DFT results

| crystal | symmetry | case | functional | remark | PAW-sphere p spin population of the atom [electrons] |
|---|---|---|---|---|---|
| α-Al$_2$O$_3$ | R$\bar{3}$c, no. 167 | nitrogen–calcium defect pair (N$_{O}$–Ca$_{Al}$), charge -1, spin 1/2, about C1 symmetry, nucleus: O with 4 Al at 1.85 to 1.97 Å, 2.63 Å from the atom with the most spin | hybrid DFT (HSE06) | - | 0.019 |
| HfO$_2$ | Pca2$_1$, no. 29 | nitrogen–nitrogen defect pair (N$_{O}$–N$_{O}$), charge +1, spin 1/2, on the O site with 3 Hf at a mean 2.10 Å and the O site with 3 Hf at a mean 2.10 Å, about C1 symmetry, nucleus: O with 4 Hf at 2.10 to 2.31 Å, 2.52 Å from the atom with the most spin | hybrid DFT (HSE06) | the electron may be partly the host's own | 0.005 |